Simulation summary

Within DFT (r2SCAN), Ga1 Mg1 Rh4 Sc2 in P4/mmm, tetragonal is found to have a formation energy per atom of -0.94 eV per atom.
Within DFT (r2SCAN), Co5 Fe1 Hf6 in Immm, orthorhombic is found to have an average QTAIM atomic volume of Hf of 14.1 Å³, an average QTAIM atomic volume of Fe of 17.6 Å³ and an average QTAIM atomic volume of Co of 17.6 Å³.